When the reaction dmbd* → CH3C(CH)C(CH2)CH3* + H* on Ru(0001) (dmbd: 2,3-dimethylbutadiene) is calculated with harmonic transition-state theory on RPBE//rev-vdW-DF2, the log10 of the rate constant of the forward reaction in s⁻¹ at 200 °C is 11.5, the log10 of the rate constant of the forward reaction in s⁻¹ at 300 °C is 11.8, the log10 of the rate constant of the forward reaction in s⁻¹ at 400 °C is 12.0, the log₁₀(k_−1/s⁻¹), reverse step, per site with θ = 1 for each reacting adsorbate, T = 300 °C is 7.3 and the log10 of the reaction probability per incident gas molecule at 300 °C is -0.5.
When aqueous [NbO(C6H5O2)(OH)2(H2O)] (octahedral, singlet, ligand bound by 1 phenolic O and 1 phenolic OH, protonated at coordinated phenolic O; ligand, in any protonation state: catecholate) is calculated with ωB97M-V/SMD//B3LYP-D4 with 12 explicit outer waters, the combined IAO charge of all outer-sphere H2O molecules is 0.18 e.
We ran B2GP-PLYP-D3(BJ)//ωB97X-D3(BJ) on gaseous As(vinyl) (name: vinylarsenic) (remark: the singlet is spin-contaminated, so the true gap is probably about twice this) and found that its singlet energy relative to the triplet (without ZPE) is 0.32 eV.
We ran RPBE on r2SCAN geometries on slip by 1/6[11-2] on (111) in Rh (space group Fm-3m) (remark: not checked against measurements) and found that its unstable stacking fault energy γ_usf with relaxation only normal to the slip plane is 436 mJ/m² and its γ-surface energy at the full slip vector, atoms relaxed only perpendicular to the slip plane is 194 mJ/m².
We ran optB88-vdW//r2SCAN+rVV10 on tetraisopropoxohafnium adsorbed on a full inhibitor layer of acetylacetone (enol) (bound by Hacac → C5H7O2* + ½ H2; 2.7 per nm²), less one molecule per cell, on bare Cu(111) (1.48 nm² cell) (remark: not checked against measurements) and found that its molecular ΔE_ads (negative for binding) is -1.18 eV.
We ran r²SCAN on the Σ25 (430)[001] symmetric tilt grain boundary in CsCl-type RuAl (remark: may depend on the cell's size) and found that its d_min(Al-Al) is 2.65 Å, its smallest distance between an aluminum atom and any ruthenium atom is 2.40 Å and its d_min(Ru-Ru) is 2.36 Å.
When the reaction SiHN(CH3)2(a) → SiN(CH3)2(a) + H(a) on RhSi(011) in the MnP structure with Si termination (axes b < a < c) is calculated with harmonic transition-state theory on r2SCAN+rVV10//rev-vdW-DF2 (remark: the same calculation in rev-vdW-DF2 missed its lab check on barriers), the log10 of the rate constant of the forward reaction in s⁻¹ at 200 °C is 6.2, the log10 of the rate constant of the forward reaction in s⁻¹ at 300 °C is 7.6, the log10 of the rate constant of the forward reaction in s⁻¹ at 400 °C is 8.6 and the log₁₀(k_−1/s⁻¹), reverse step, per site with θ = 1 for each reacting adsorbate, T = 300 °C is 11.4.
We ran DD-PBE0 on HSE06 geometries on the NV center in cubic carbon (space group #227) (charge -2, spin 1/2, about Cs symmetry, nucleus: C with 3 C at 1.48 to 1.51 Å, with the most spin, mean of 2 alike) and found that its isotropic ¹³C hyperfine coupling constant is 216 MHz, its axial component b of the carbon-13 hyperfine tensor (A∥ = a + 2b) is 40.9 MHz and its Voronoi spin population of the atom is 0.384 electrons.
We ran r2SCAN+rVV10 on wurtzite Al0.75Sc0.25N with Y on 2.08% of the cation sites (stress-free, one quasi-random Al35Sc12YN48 cell, lowest unconstrained path found for polarization reversal in 48 formula units) and found that its transition-state volume per cation is 22.96 Å3, its axial ratio c/a at the transition state is 1.539 and its calculated energy gap (at the transition state) is 3.3 eV.
We ran r²SCAN on an In atom (neighbours O at 2.15, 2.18, 2.19, 2.23, 2.29 and 2.45 Å; nearest metal Zn at 3.09 Å; 4.93 Å from the defect) at an O vacancy (charge +1; the missing O was bonded to 3 In; nearest metals In at 1.8 Å, In at 2.0 Å, In at 2.2 Å, In at 3.6 Å and In at 3.6 Å) in a-InZnO (In:Zn = 5:1) (remark: a learned potential made the glass; this form is never the stable one in HSE06) and found that its s-projected atomic spin population (PAW sphere) is 0.001 electrons, its p-projected spin density integrated over the atomic PAW sphere is 0.001 electrons and its d contribution to the atomic spin moment inside the PAW sphere is 0.001 electrons.
We ran r2SCAN with semicore states on an O atom (bonded to 2 Ga and 1 Zn at 1.86 to 2.20 Å) in amorphous InGaZnO4 of low density (5.53 g/cm³) (defect-free, quenched sample 4) (remark: such values missed their lab check; a learned potential made the glass) and found that its C_Q(¹⁷O) is 6.45 MHz.
We ran harmonic transition-state theory on r2SCAN+rVV10//rev-vdW-DF2 on the elementary step CNH* → NH* + C* on IrAl(110) with mixed Al/Ir termination (remark: the same calculation in rev-vdW-DF2 missed its lab check on barriers) and found that its log10 of the rate constant of the forward reaction in s⁻¹ at 200 °C is -10.0, its log10 of the rate constant of the forward reaction in s⁻¹ at 300 °C is -6.3, its log10 of the rate constant of the forward reaction in s⁻¹ at 400 °C is -3.7 and its log₁₀(k_−1/s⁻¹), reverse step, per site with θ = 1 for each reacting adsorbate, T = 300 °C is 2.0.
We ran r2SCAN+rVV10 on H2 adsorbed on AlN(0001), with NH2 on three in four of the top Al atoms and NH3 on the rest, carrying the product of N-H* + Ru(EtCp)2 → N-Ru(EtCp)* + EtCpH (1.00 nm² cell) (remark: not checked against measurements; the polar slab has an unscreened field; the precursor's own reaction is doubtful; the reference surface relaxed to a lower form) and found that its molecular ΔE_ads (negative for binding) is -0.07 eV.
We ran optB88-vdW//rev-vdW-DF2 on the elementary step CH3CH(O)CHN(CH2)CH2* + * → CH3CHCHN(CH2)CH2* + O* on NiSi2(111) with Si termination (remark: not checked against measurements) and found that its ΔEr (each adsorbed species calculated separately) is 0.09 eV.
When the splitting of adsorbed Ta(NH2)Br into adsorbed Ta(NH)Br and one hydrogen adatom on the nitrogen-terminated (10-11) plane of epsilon-phase TaN is calculated with optB88-vdW//rev-vdW-DF2 (remark: this method puts whole depositions too far uphill), the ΔEr (each adsorbed species calculated separately) is -1.06 eV.
We ran RPBE//rev-vdW-DF2 on SiBr2I2 adsorbed on Si-terminated TiSi(210) (axes b < c < a) (remark: the same calculation in rev-vdW-DF2 missed its lab check on binding energies; an adsorbate has partly split; some starts fell apart, so it may be short-lived) and found that its harmonic Gibbs free energy of adsorption at 10 Pa and 200 °C is 0.74 eV, its harmonic Gibbs free energy of adsorption at 10 Pa and 300 °C is 1.01 eV and its harmonic Gibbs free energy of adsorption at 10 Pa and 400 °C is 1.27 eV.
We ran harmonic transition-state theory on rev-vdW-DF2 on the reaction Mo((CH3)3CN)2(N(CH3)2)2(NH3)* → Mo((CH3)3CN)2(N(CH3)2)2* + NH3* on Mo/N-terminated β-Mo2N(001) (remark: this method missed its lab check on barriers; the program warned about an electronic state) and found that its log10 of the rate constant of the forward reaction in s⁻¹ at 200 °C is 9.2, its log10 of the rate constant of the forward reaction in s⁻¹ at 300 °C is 10.1, its log10 of the rate constant of the forward reaction in s⁻¹ at 400 °C is 10.8 and its log₁₀(k_−1/s⁻¹), reverse step, per site with θ = 1 for each reacting adsorbate, T = 300 °C is 0.3.
We ran r2SCAN+rVV10 on the reaction SiH3(g) + H* → SiH4(g) (abstraction by a radical) at a surface Ge atom on hydrogen-terminated Ge(110) surface (1.36 nm² cell) (remark: not checked against measurements) and found that its energy of the separated products relative to the separated reactants is -0.82 eV, its E(adsorbed products) − E(separated reactants), before desorption is -0.97 eV and its desorption energy of the gaseous product is 0.15 eV.
We ran r2SCAN+rVV10//rev-vdW-DF2 on the surface reaction WOF3_ads → WF3_ads + O_ads on single-crystal W(110) (remark: the same calculation in rev-vdW-DF2 missed its lab check; the barrier may be too low, as DFT didn't follow the whole path) and found that its reaction barrier measured from the adsorbed reactant is 0.66 eV.
We ran DD-PBE0 on HSE06 geometries on a pair made of substitutional N and substitutional Pt in diamond cubic silicon (charge 0, spin 1/2, about C1 symmetry, nucleus: Si with 1 Pt at 2.34 Å and 3 Si at 2.35 to 2.40 Å, 2.34 Å from the atom with the most spin) (remark: this charge is never the stable one) and found that its Voronoi spin population of the atom is 0.070 electrons.
When an In atom (bonded to 5 O; to 6 O without the defect; 3.95 Å from the defect) at interstitial H (charge -1; as a hydroxyl; nearest metals Ga at 2.4 Å, Ga at 2.4 Å, Ga at 2.6 Å, In at 2.9 Å and In at 3.1 Å) in amorphous In-Ga oxide (In:Ga = 1:1) is calculated with LAK on r2SCAN geometries (remark: such values missed their lab check, which had only other elements; a learned potential made the glass; it may ionize in a larger cell; metals trap two of the electrons, and in HSE06 such forms are almost never as stable as charge +1; includes a lasting rearrangement of the glass), the ¹¹⁵In quadrupolar coupling constant C_Q is -298 MHz.
We ran ωB97X-D3(BJ) on gaseous Ag(PH3) (name: (phosphine)silver) and found that its stockholder (Hirshfeld) charge on Ag is -0.13 e, its net charge on coordinated phosphine from Hirshfeld population analysis is 0.14 e, its spin population (Hirshfeld) of the silver atom is 0.89 and its integrated Hirshfeld spin density on the phosphine ligand is 0.11.
We ran CCSD(T)//ωB97X-D3(BJ) on the gas-phase ligand exchange TaBr5 + BH3 → TaHBr4 + BH2Br (remark: not checked against measurements) and found that its ΔH of reaction at 298 K is 25.2 kJ/mol.
We ran PBEsol on r2SCAN+rVV10 geometries on an isolated slab with 6 metal-atom layers built from bulk P21/c ZrO2 in the (-111) orientation (bare, doped with 1 Si for Zr per 44 Å² cell, dopants in the second cation layer) (remark: not checked against measurements) and found that its Si dopant formation energy with α-cristobalite as the source and m-ZrO2 as the sink is 1.880 eV per Si and its change in vacuum-level offset upon doping (face nearer the dopants minus far face) is -0.13 eV.
We ran binary-encounter-Bethe (BEB) theory on Hartree-Fock orbitals with an ωB97M-V threshold on gaseous SiHBr (name: bromosilylene) (remark: not checked against measurements) and found that its rate coefficient for ionization by electron impact (Maxwell–Boltzmann distribution, k_BT_e = 2 eV) is 3.8e-16 m³/s, its rate coefficient for ionization by electron impact (Maxwell–Boltzmann distribution, k_BT_e = 3 eV) is 2.8e-15 m³/s, its rate coefficient for ionization by electron impact (Maxwell–Boltzmann distribution, k_BT_e = 5 eV) is 1.6e-14 m³/s and its rate coefficient for ionization by electron impact (Maxwell–Boltzmann distribution, k_BT_e = 10 eV) is 7.1e-14 m³/s.
When Pd adatom on porous free-standing graphene lacking one six-atom ring, with 6 in-plane N atoms taking the place of the rim atoms (where it lands) is calculated with r2SCAN+rVV10, the Bader charge of Pd is 0.62 e and the shortest Pd–N distance d_min is 2.16 Å.
We ran HSE06 on one added water molecule (whole or as two hydroxyls) in amorphous In-Zn oxide (In:Zn = 1:5) (at a site beside a void where it rests at charge 0 as two hydroxyls, with O bonded to Zn at 1.94 Å, Zn at 1.98 Å, Zn at 2.30 Å, and O bonded to Zn at 1.97 Å, Zn at 2.16 Å, Zn at 2.22 Å, Fermi level at the conduction band minimum, against water vapour) (remark: a learned potential made the glass; not checked against measurements, and a related check on crystals missed; without dispersion; one site in one model) and found that its energy of formation for charge state 0 is -0.65 eV.
When the aqueous half-reaction [Ce(H2PO4)(H2O)8]³⁺ + e⁻ ⇌ [Ce(H2PO4)(H2O)7]²⁺ + H2O (ligand, in any protonation state: phosphate) is calculated with LC-ωPBE-D3(BJ)/SMD//B3LYP-D4 with no outer waters and a literature proton hydration energy (remark: the same calculation in ωB97M-V/SMD missed its lab check; the method's mean absolute error on like measurements is 0.44 V), the standard reduction potential E° versus the standard hydrogen electrode is 2.92 V.
We ran rev-vdW-DF2 on CH3O* on Al/Rh-terminated RhAl(110) (1.01 nm² cell) (remark: not checked against measurements; the surface itself rearranges) and found that its adsorbate formation energy, averaged over all adsorbates at 7.9/nm², with respect to CH4(g), H2O(g) and H2(g) is 0.37 eV, its adsorbate formation energy, averaged over all adsorbates at 8.9/nm², with respect to CH4(g), H2O(g) and H2(g) is 0.42 eV and its adsorbate formation energy, averaged over all adsorbates at 9.9/nm², with respect to CH4(g), H2O(g) and H2(g) is 0.55 eV.
We ran rev-vdW-DF2 on B out-diffusion at the Al/Ni-terminated NiAl(110) surface (1.4 B atoms/nm², from its most stable site 2.15 to 4.3 Å deep to that up to 2.15 Å deep) (remark: not checked against measurements; a whole plane shifted sideways, so it may depend on the slab's size) and found that its overall energy barrier without zero-point correction is 0.08 eV, its change in the energy barrier on including zero-point energy is -0.02 eV and its attempt frequency at 300 °C is 7.2e+12 s⁻¹.
When an O atom (bonded to 2 Zr at 2.10 to 2.13 Å and 2 Hf at 2.15 to 2.35 Å; 4.4 Å into the orthorhombic Hf0.5Zr0.5O2 from the electrode's outer plane that the polarization points away from) in a stack of W(001)/o-Hf0.5Zr0.5O2/W(001) capacitor is calculated with LAK ΔSCF on r2SCAN geometries (remark: atoms' shifts narrowly missed their lab check; one small model of the interface; the shift's zero is unsure by a few tenths of an eV), the O 1s core-electron binding-energy shift ΔEb against the average of the orthorhombic Hf0.5Zr0.5O2 region 3–5.5 Å from the metal is 0.54 eV.
We ran r²SCAN on Mn segregant at the O-terminated Rh(111)/SiO2(0001) coincidence interface (SiO2 as α-quartz) (most stable site, one solute atom per 0.81 nm², matched at 13:4 surface cells, rotated by 13.9°, SiO2 strained by -1.5% and -1.5%) (remark: an idealized interface, with no sites tried inside the SiO2) and found that its shortest Mn–O interatomic distance involving the solute is 1.94 Å, its shortest Mn–Rh interatomic distance involving the solute is 2.68 Å, its net Bader charge of the Mn solute is 1.22 e, its atomic magnetic moment of the Mn solute, Hirshfeld partitioning is 3.83 Bohr magnetons and its V_Voronoi of the Mn solute is 13.1 Å3.